Simulation summary

crystal, space group, case, theory, surface energy [J/m²]
MgZnO2, Pmn21, "(100) surface, 9.8 Å film", PBEsol, 1.25